O dangling bond with three Hf back bonds close to the interface of amorphous HfO2 on monolayer WS2, a-HfO2 side of interface 1, d = 1.9 Å | HISS (remark: one site in one model; one charge is only metastable; the glass itself may hold the carrier; the same calculation in HSE06 missed its lab check) | transition level above valence band of monolayer WS2 (0/-1): -0.49 eV